Simulation summary

Na2IrO3 (space group C2/m), Bi substituting for Ir, 16.7% Bi substitution by LDA => electronic density of states near the Fermi level (within about 0.4 eV) 0.458 states/eV per atom, spin polarisation in the vicinity of the Fermi level -23.43 %, net spin magnetic moment per cell 3.474 μB, maximum local spin moment 0.534 μB
CuZnO₂ (space group #156), neutral lithium in an interstitial position (Liᵢ), cell size N_atoms = 36 by LDA => electronic density of states near the Fermi level (within about 0.4 eV) 0.604 states/eV per atom
TaWMo2S8 (space group P3m1) by GFN1-xTB (tight binding) (remark: doubtful: it relaxed to a cell whose proportions differ from the given one's by over 8%) => electronic density of states near the Fermi level (within about 0.4 eV) 0.236 states/eV per atom
Si₄CGe₃ (space group #38), neutral germanium vacancy defect (Vac_Ge) (site 2 of 2), cell size N_atoms = 32 by PBEsol => electronic density of states near the Fermi level (within about 0.4 eV) 0.194 states/eV per atom
PtPdSi (space group #119), neutral silicon-on-palladium antisite (Si_Pd), cell size N_atoms = 24 by r2SCAN => electronic density of states near the Fermi level (within about 0.4 eV) 0.411 states/eV per atom
TaNbC (space group #10), neutral tantalum vacancy defect (Vac_Ta), cell size N_atoms = 24 by LDA => electronic density of states near the Fermi level (within about 0.4 eV) 0.513 states/eV per atom
Na₆HgSb (space group #187) by SCAN => electronic density of states near the Fermi level (within about 0.4 eV) 0.373 states/eV per atom
Nb₂CAs MAX phase, neutral carbon vacancy defect (Vac_C), cell size N_atoms = 32 by PBEsol => electronic density of states near the Fermi level (within about 0.4 eV) 0.359 states/eV per atom
TaMo₃S₈ (space group #187), substitutional nitrogen impurity at the sulfur site (N_S) (site 1 of 4), x_N = 3.12% by PBEsol => electronic density of states near the Fermi level (within about 0.4 eV) 0.175 states/eV per atom
ZrMoS₄ (space group #187), substitutional vanadium impurity at the zirconium site, site fraction 1/4 by LDA => electronic density of states near the Fermi level (within about 0.4 eV) 0.291 states/eV per atom, spin polarisation in the vicinity of the Fermi level 19.51 %, net spin magnetic moment per cell 1.089 μB, maximum local spin moment 0.622 μB
Mo₃ReS₈ (space group #25) by LDA (remark: doubtful: the average over energy may be far from the value at the Fermi level itself, and can even change the other way) => electronic density of states near the Fermi level (within about 0.4 eV) 0.243 states/eV per atom
Pd6ZnHg (space group P-6m2) by PBE (remark: doubtful) => electronic density of states near the Fermi level (within about 0.4 eV) 0.779 states/eV per atom
TaWMoP₃ (space group #38) by vdW-DF-cx => electronic density of states near the Fermi level (within about 0.4 eV) 0.401 states/eV per atom
WGe2 (space group I4/mmm) by optB88-vdW => electronic density of states near the Fermi level (within about 0.4 eV) 0.293 states/eV per atom
Hf₂SSe₂Te (space group #156), substitutional bromine impurity at the sulfur site (Br_S), +1.2% biaxial strain in the (0001) plane (indexed on the ordered cell), 1 in 4 by PBEsol => electronic density of states near the Fermi level (within about 0.4 eV) 0.258 states/eV per atom
Ti₃Ta₃C₄Si₂ (space group #156), neutral tantalum vacancy defect (Vac_Ta) (site 1 of 3), cell size N_atoms = 48 by r2SCAN => electronic density of states near the Fermi level (within about 0.4 eV) 0.314 states/eV per atom
Pt₈GeSi₃ (space group #12), neutral germanium-on-silicon antisite (Ge_Si) (site 2 of 2), cell size N_atoms = 24 by r2SCAN => electronic density of states near the Fermi level (within about 0.4 eV) 0.248 states/eV per atom
Hf3CrN4 (space group P4/mmm) by SCAN => electronic density of states near the Fermi level (within about 0.4 eV) 0.293 states/eV per atom, spin polarisation in the vicinity of the Fermi level 15.15 %, maximum local spin moment 2.923 μB
NbAs2 (space group I4/mmm), neutral As-on-Nb antisite, 27-atom cell by r2SCAN => electronic density of states near the Fermi level (within about 0.4 eV) 0.408 states/eV per atom
WSiC₂ (space group #156), substitutional iron impurity at the tungsten site (Fe_W), x_Fe = 25% by PBEsol => electronic density of states near the Fermi level (within about 0.4 eV) 0.350 states/eV per atom, spin polarisation in the vicinity of the Fermi level -13.48 %, net spin magnetic moment per cell 1.621 μB, maximum local spin moment 1.547 μB
YIn₃N₄ (space group #221), substitutional selenium impurity at the nitrogen site (Se_N) (next to 4 In and 2 Y), site fraction 1/16 by r2SCAN => electronic density of states near the Fermi level (within about 0.4 eV) 0.050 states/eV per atom
α-elemental tantalum by revPBE => electronic density of states near the Fermi level (within about 0.4 eV) 1.281 states/eV per atom
Cu2Sb-type manganese aluminum germanide, substitutional silicon impurity at the germanium site (Si_Ge), x_Si = 12.5% by LDA => electronic density of states near the Fermi level (within about 0.4 eV) 0.591 states/eV per atom, spin polarisation in the vicinity of the Fermi level -28.48 %, net spin magnetic moment per cell 15.87 μB, maximum local spin moment 2.092 μB
CuSnO₂ (space group #129), substitutional lithium impurity at the copper site (Li_Cu), x_Li = 12.5% by PBE => electronic density of states near the Fermi level (within about 0.4 eV) 0.314 states/eV per atom